Q: What does PBE give for monoclinic CdZnW2O8 (P2, #3)?
A: The lattice constant a is 4.910 Å, the lattice constant b is 5.972 Å and the lattice constant c is 5.050 Å.

Task: estimate the PBEsol result for tetragonal Hf4NiP (P4/mcc, #124).
Answer: lattice constant a 6.340 Å, lattice constant c 5.207 Å, density 12.75 g/cm³, mean distance to the nearest neighbour 2.667 Å and shortest distance between two atoms 2.604 Å

Task: estimate the PBEsol result for tetragonal AuSn3 (P4/mmm, #123).
Answer: lattice constant a 2.958 Å, lattice constant c 11.68 Å, density 8.987 g/cm³, mean distance to the nearest neighbour 2.779 Å and shortest distance between two atoms 2.719 Å

Task: estimate the PBE result for O at the Cl position (site 3 of 3) in tetragonal Rb3Mn2Cl7 (I4/mmm, #139) (7.14% O).
Answer: lattice constant a 5.148 Å, lattice constant c 25.00 Å, mean distance from the doped site to its 2 nearest neighbours 1.880 Å and change in volume per atom -4.215 %

Task: estimate the PBE result for Cd at the Al position in orthorhombic KAlSeTe (Fmmm, #69) (1 in 8).
Answer: lattice constant a 6.920 Å, lattice constant b 11.76 Å, lattice constant c 12.19 Å, mean distance from the doped site to its 4 nearest neighbours 2.784 Å and change in volume per atom 0.939 %

Q: What does PBEsol give for Pb2SSe (R-3m)?
A: The lattice constant a is 4.251 Å and the lattice constant c is 20.87 Å.

Q: What does PBEsol give for TiSi3O8 (Cmmm)?
A: The lattice constant a is 6.028 Å, the lattice constant b is 6.124 Å and the lattice constant c is 5.513 Å.

Q: What does PBEsol give for tetragonal W2Mo (I4/mmm, #139)?
A: The lattice constant a is 3.145 Å, the lattice constant c is 9.438 Å, the density is 16.50 g/cm³, the mean distance to the nearest neighbour is 2.723 Å and the shortest distance between two atoms is 2.723 Å.

Q: What does PBE+D3(BJ) give for PtSeTe (P3m1)?
A: The lattice constant a is 3.923 Å and the lattice constant c is 4.900 Å.

Q: What does PBE give for hexagonal AgAl (P-6m2, #187)?
A: The lattice constant a is 2.978 Å, the lattice constant c is 4.408 Å, the density is 6.614 g/cm³, the mean distance to the nearest neighbour is 2.795 Å and the mean distance from Al to its 12 nearest neighbours is 2.887 Å.

Task: estimate the PBE result for trigonal Mg2CdZn3O6 (P3m1, #156).
Answer: lattice constant a 3.338 Å and lattice constant c 16.22 Å

Q: What does PBE+D3(BJ) give for Sb2Te3 (R-3m)?
A: The lattice constant a is 4.278 Å and the lattice constant c is 29.74 Å.
Experiment gives Sb2Te3 (R-3m) a = 4.25, c = 30.3 Å (tetradymite, 298 K).

Q: What does PBEsol give for orthorhombic MgZn2O3 (Imm2, #44) (under +1% of biaxial strain in the (100) plane ({110} on the underlying cubic axes))?
A: The lattice constant a is 3.213 Å, the lattice constant b is 3.274 Å and the lattice constant c is 13.66 Å.

Task: estimate the PBE result for tetragonal InHF2 (P4/mmm, #123).
Answer: lattice constant a 4.250 Å and lattice constant c 3.701 Å

Q: What does PBE give for rhombohedral lithium thiogallate (R3m, #160)?
A: The lattice constant a is 3.841 Å and the lattice constant c is 19.54 Å.

Task: estimate the r²SCAN result for L12 cerium trialuminide.
Answer: lattice constant a 4.321 Å, density 4.550 g/cm³, mean distance to the nearest neighbour 3.055 Å and shortest distance between two atoms 3.055 Å
In experiments on CeAl3 (P63/mmc), the density is 4.297 g/cm³ (X-ray density).

Q: What does PBEsol give for O at the N position (site 1 of 4) in rhombohedral GeSi2N4 (R3m, #160) (1 in 16)?
A: The lattice constant a is 5.594 Å, the lattice constant c is 13.84 Å, the mean distance from the doped site to its 4 nearest neighbours is 2.003 Å and the change in volume per atom is 1.089 %.

Q: What does PBE give for FeNi2ZnAl2 (Pm)?
A: The lattice constant a is 6.359 Å, the lattice constant b is 2.941 Å, the lattice constant c is 8.098 Å, the density is 6.736 g/cm³, the mean distance to the nearest neighbour is 2.474 Å and the β of the conventional cell is 107.7 °.

Task: estimate the PBE+D3(BJ) result for Ti at the vanadium position in hexagonal SbVSe4 (P-6m2, #187) (1 in 4).
Answer: lattice constant a 3.496 Å, lattice constant c 12.70 Å, mean distance from the doped site to its 6 nearest neighbours 2.578 Å and change in volume per atom 0.747 %

Task: estimate the r²SCAN result for Li substituting for Cu in Pt3CuAl4 (R3) (1 in 4).
Answer: lattice constant a 6.853 Å, lattice constant c 8.441 Å, mean distance from the doped site to its 7 nearest neighbours 2.649 Å and change in volume per atom 0.318 %

Task: estimate the r2SCAN+D3(BJ) result for Ga substituting for Hg in montroydite (HgO) (Pnma) (1 in 16).
Answer: lattice constant a 6.716 Å, lattice constant b 5.352 Å, lattice constant c 3.523 Å, mean distance from the doped site to its 2 nearest neighbours 1.845 Å and change in volume per atom -2.632 %

Task: estimate the PBEsol result for AgGaNBr (R3m).
Answer: lattice constant a 3.325 Å, lattice constant c 21.21 Å, density 6.660 g/cm³, mean distance to the nearest neighbour 2.158 Å and shortest distance between two atoms 1.954 Å

Q: What does PBE+D3(BJ) give for trigonal In4Te2SeS (P3m1, #156)?
A: The lattice constant a is 4.147 Å and the lattice constant c is 16.89 Å.

Q: What does PBEsol give for N at the O position (site 2 of 6) in orthorhombic Hf3ZrO8 (Pmm2, #25) (12.5% N)?
A: The lattice constant a is 3.566 Å, the lattice constant b is 7.312 Å, the lattice constant c is 5.112 Å, the mean distance from the doped site to its 2 nearest neighbours is 2.102 Å and the change in volume per atom is 1.103 %.